SCAN+rVV10 predicts that Ba2ZnAl7 (P-4m2) has a density of states within about 0.4 eV of the Fermi level of 0.288 states/eV per atom.
HSE06 predicts that monoclinic BaSrCaAg<sub>3</sub>O<sub>6</sub> (Cm) has a computed band gap of 0.00 eV.
PBEsol gives the (010) surface of Zr2NiS4 (Cm) (3.6 Å film) an ionization energy of 5.33 eV.
r2SCAN predicts that HfZr4C5 (C2/m) has a lattice constant a of 5.753 Å, a lattice constant b of 3.322 Å and a lattice constant c of 13.70 Å.